DFT results

Formula & System & Functional & Remark & Result \\
\hline
NH$_2$-terminated α-cristobalite SiO$_2$(101) (4.9 NH$_2$/nm²) & band of the N-H stretch of NH2 bonded to Hf and Si (the lower in wavenumber of 2 such; one mode per cell) at the reacting site after the step N-H* + HfCl4 → N-HfCl3* + HCl, lateral cell size 1.6 nm² & HSE06-D3(BJ) & such values missed their lab check in r2SCAN+rVV10; one of several forms of this termination; the product may have lower forms & harmonic wavenumber 3430 cm-1 \\
H-passivated Si(100)-2×1 surface made up of H–Si–Si–H dimers & band of the bend of SiH bonded to three Si (mixed with the symmetric Si-C stretch of CH3 bonded to Si; 3 modes per cell) at the reacting site after the step Si-H* + SiMe3Cl → Si-SiMe3* + HCl, lateral cell size 1.2 nm² & r2SCAN+rVV10 & the product may have lower forms & harmonic wavenumber (intensity-weighted mean) 612 cm-1; harmonic wavenumber with D in place of H 467 cm-1 \\